crystal	system	method	result
C + Mg system (two neutral atoms in free space)	lowest-energy electronic state found	scalar-relativistic r2SCAN	energy separation of the two lowest-lying electronic configurations found at an internuclear distance of 0.25 Å 0.32 eV; energy separation of the two lowest-lying electronic configurations found at an internuclear distance of 0.3 Å 0.33 eV; energy separation of the two lowest-lying electronic configurations found at an internuclear distance of 0.35 Å 0.23 eV; energy separation of the two lowest-lying electronic configurations found at an internuclear distance of 0.4 Å 0.02 eV; energy separation of the two lowest-lying electronic configurations found at an internuclear distance of 0.45 Å 0.46 eV; energy separation of the two lowest-lying electronic configurations found at an internuclear distance of 0.7 Å 0.31 eV
F + V system (two neutral atoms in free space)	lowest-energy electronic state found	scalar-relativistic r2SCAN	energy separation of the two lowest-lying electronic configurations found at an internuclear distance of 0.125 Å 0.27 eV; energy separation of the two lowest-lying electronic configurations found at an internuclear distance of 0.15 Å 0.28 eV; energy separation of the two lowest-lying electronic configurations found at an internuclear distance of 0.2 Å 0.38 eV; energy separation of the two lowest-lying electronic configurations found at an internuclear distance of 0.45 Å 0.81 eV; energy separation of the two lowest-lying electronic configurations found at an internuclear distance of 0.5 Å 0.49 eV; energy separation of the two lowest-lying electronic configurations found at an internuclear distance of 0.6 Å 0.76 eV
Fe + Ni system (two neutral atoms in free space)	lowest-energy electronic state found	scalar-relativistic r2SCAN	energy separation of the two lowest-lying electronic configurations found at an internuclear distance of 0.3 Å 0.06 eV; energy separation of the two lowest-lying electronic configurations found at an internuclear distance of 0.35 Å 0.56 eV; energy separation of the two lowest-lying electronic configurations found at an internuclear distance of 0.45 Å 0.33 eV; energy separation of the two lowest-lying electronic configurations found at an internuclear distance of 0.5 Å 0.25 eV; energy separation of the two lowest-lying electronic configurations found at an internuclear distance of 0.6 Å 0.26 eV; energy separation of the two lowest-lying electronic configurations found at an internuclear distance of 0.7 Å 0.60 eV
an isolated pair of neutral Mn and Ru atoms	lowest electronic state found	scalar-relativistic r2SCAN	energy separation of the two lowest-lying electronic configurations found at an internuclear distance of 1.8 Å 0.01 eV; energy separation of the two lowest-lying electronic configurations found at an internuclear distance of 2 Å 0.41 eV
Na + Mg system (two neutral atoms in free space)	lowest-energy electronic state found	scalar-relativistic r2SCAN	energy separation of the two lowest-lying electronic configurations found at an internuclear distance of 2.8 Å 0.82 eV; energy separation of the two lowest-lying electronic configurations found at an internuclear distance of 3 Å 0.95 eV
Cd + Pt system (two neutral atoms in free space)	lowest-energy electronic state found	scalar-relativistic r2SCAN	energy separation of the two lowest-lying electronic configurations found at an internuclear distance of 0.4 Å 0.07 eV; energy separation of the two lowest-lying electronic configurations found at an internuclear distance of 0.45 Å 0.22 eV; energy separation of the two lowest-lying electronic configurations found at an internuclear distance of 0.5 Å 0.11 eV; energy separation of the two lowest-lying electronic configurations found at an internuclear distance of 1 Å 0.65 eV; energy separation of the two lowest-lying electronic configurations found at an internuclear distance of 1.1 Å 0.45 eV; energy separation of the two lowest-lying electronic configurations found at an internuclear distance of 1.2 Å 0.59 eV
Li + F system (two neutral atoms in free space)	lowest-energy electronic state found	scalar-relativistic r2SCAN	energy separation of the two lowest-lying electronic configurations found at an internuclear distance of 0.1 Å 0.82 eV; energy separation of the two lowest-lying electronic configurations found at an internuclear distance of 0.125 Å 0.65 eV; energy separation of the two lowest-lying electronic configurations found at an internuclear distance of 0.15 Å 0.65 eV
an isolated pair of neutral Mn and Rh atoms	lowest electronic state found	scalar-relativistic r2SCAN	energy separation of the two lowest-lying electronic configurations found at an internuclear distance of 1.3 Å 0.10 eV; energy separation of the two lowest-lying electronic configurations found at an internuclear distance of 1.4 Å 0.11 eV; energy separation of the two lowest-lying electronic configurations found at an internuclear distance of 1.5 Å 0.36 eV; energy separation of the two lowest-lying electronic configurations found at an internuclear distance of 1.6 Å 0.68 eV; energy separation of the two lowest-lying electronic configurations found at an internuclear distance of 1.8 Å 0.61 eV; energy separation of the two lowest-lying electronic configurations found at an internuclear distance of 2 Å 0.14 eV
B + Si system (two neutral atoms in free space)	lowest-energy electronic state found	scalar-relativistic r2SCAN	energy separation of the two lowest-lying electronic configurations found at an internuclear distance of 0.25 Å 0.16 eV; energy separation of the two lowest-lying electronic configurations found at an internuclear distance of 0.3 Å 0.16 eV; energy separation of the two lowest-lying electronic configurations found at an internuclear distance of 0.35 Å 0.51 eV; energy separation of the two lowest-lying electronic configurations found at an internuclear distance of 1.1 Å 0.70 eV; energy separation of the two lowest-lying electronic configurations found at an internuclear distance of 1.2 Å 0.06 eV; energy separation of the two lowest-lying electronic configurations found at an internuclear distance of 1.3 Å 0.76 eV
an isolated pair of neutral Rb and W atoms	lowest electronic state found	scalar-relativistic r2SCAN	energy separation of the two lowest-lying electronic configurations found at an internuclear distance of 0.35 Å 0.06 eV; energy separation of the two lowest-lying electronic configurations found at an internuclear distance of 0.45 Å 0.89 eV; energy separation of the two lowest-lying electronic configurations found at an internuclear distance of 0.9 Å 0.44 eV; energy separation of the two lowest-lying electronic configurations found at an internuclear distance of 1 Å 0.80 eV; energy separation of the two lowest-lying electronic configurations found at an internuclear distance of 1.2 Å 0.24 eV; energy separation of the two lowest-lying electronic configurations found at an internuclear distance of 1.3 Å 0.48 eV
Mg + Hg system (two neutral atoms in free space)	lowest-energy electronic state found	scalar-relativistic r2SCAN	energy separation of the two lowest-lying electronic configurations found at an internuclear distance of 0.25 Å 0.97 eV; energy separation of the two lowest-lying electronic configurations found at an internuclear distance of 0.3 Å 0.01 eV; energy separation of the two lowest-lying electronic configurations found at an internuclear distance of 0.35 Å 0.54 eV; energy separation of the two lowest-lying electronic configurations found at an internuclear distance of 0.45 Å 0.96 eV; energy separation of the two lowest-lying electronic configurations found at an internuclear distance of 0.5 Å 0.45 eV; energy separation of the two lowest-lying electronic configurations found at an internuclear distance of 0.6 Å 0.79 eV
Ca + Zr system (two neutral atoms in free space)	lowest-energy electronic state found	scalar-relativistic r2SCAN	energy separation of the two lowest-lying electronic configurations found at an internuclear distance of 0.6 Å 0.56 eV; energy separation of the two lowest-lying electronic configurations found at an internuclear distance of 0.7 Å 0.87 eV; energy separation of the two lowest-lying electronic configurations found at an internuclear distance of 0.8 Å 0.11 eV; energy separation of the two lowest-lying electronic configurations found at an internuclear distance of 1 Å 0.18 eV; energy separation of the two lowest-lying electronic configurations found at an internuclear distance of 1.1 Å 0.25 eV; energy separation of the two lowest-lying electronic configurations found at an internuclear distance of 1.2 Å 0.89 eV